Computed values

formula  space group  case  method  remark  result
rutile tin dioxide  P4_2/mnm  (Sb(Sn)–Al(Sn)) defect complex, charge 0, atom: Sb with 6 O at 1.99 to 2.03 Å, part of the defect  HSE06 ΔSCF on r2SCAN geometries  such values missed their lab check, which had only other elements  Sb 3d core-level shift with respect to Sb_Sn in the +1 charge state -0.43 eV
silver  Fm-3m  Ag vacancy at the (111) intrinsic stacking fault  PBEsol on rescaled r2SCAN geometries (VASP)  not checked against measurements  ΔE_seg (site adjacent to the fault plane, nearest position, negative = segregation favored) 0.001 eV
reaction H2O* → OH* + H* on Si-terminated CoSi2(111) precovered with 5.4 SiCl per nm²  -  surface cell area 1.12 nm²  r2SCAN+rVV10//rev-vdW-DF2  the same calculation in rev-vdW-DF2 missed its lab check on clean surfaces' barriers  activation energy from the adsorbed reactant 0.38 eV; activation barrier for the back reaction starting from separately adsorbed products 0.98 eV; ΔEa,app (covered − clean), with gas-phase reference states -0.09 eV
Si(100)-(2×1), with one H on each dimer atom  -  reaction Ru(C6H6)(chd) → Ru(C6H6)* + chd (Ru(C6H6)(chd) = (benzene)(1,3-cyclohexadiene)ruthenium), 1.18 nm² cell, gas at 10 Pa  transition-state theory on r2SCAN+rVV10  this method missed its lab check on sticking probabilities; a lower path may exist; from a constrained structure, not a true saddle; the adsorbed product is no minimum; the products lie above the transition state; with estimated vibrations  common logarithm of the net per-site reaction rate in s⁻¹ at 150 °C, competition from other reactions ignored -13.3; common logarithm of the net per-site reaction rate in s⁻¹ at 250 °C, competition from other reactions ignored -10.9; common logarithm of the net per-site reaction rate in s⁻¹ at 350 °C, competition from other reactions ignored -9.3; common logarithm of the net per-site reaction rate in s⁻¹ at 450 °C, competition from other reactions ignored -8.0
gaseous N,N'-diisopropyl-N'',N''-dimethylguanidine (Hguan)  -  C atom (bonded to H, N and 2 C; C-N 1.47 Å, C-C 1.52 to 1.53 Å), isolated molecule  HSE06 ΔSCF on r2SCAN+rVV10 geometries  -  binding energy Eb of the carbon 1s level with respect to the vacuum level on a scale anchored to one measured peak 291.53 eV; C 1s binding energy shift relative to C bonded to 4 H in gas-phase CH4 0.69 eV
Ag/GaN(10-10) (single adatom, bare surface)  -  -  HSE06+D3(BJ)//r2SCAN+rVV10  the same calculation in r2SCAN+rVV10 missed its lab check on metal adatoms  E_ads (vs. isolated atom, negative = bound) -1.518 eV
polar orthorhombic (Pca21) ZrO2 with Lu on 12.5% of the cation sites and Ta on 12.5% of the cation sites  -  0 GPa, Zr24Lu4Ta4O64 quasirandom supercell, single configuration  LDA  not checked against measurements  a-axis lattice parameter 5.209 angstrom; unit-cell edge b 5.013 angstrom; lattice parameter c 5.032 angstrom
adsorbate-free Mo(110)  -  band of the Hf-Cl stretch of Cl bonded to Hf (one mode per cell) at the reacting site after the step HfCl4 → HfCl3* + Cl*, cell area 1.1 nm²  PBEsol  the product may have lower forms  average length of the stretching bonds 2.328 angstrom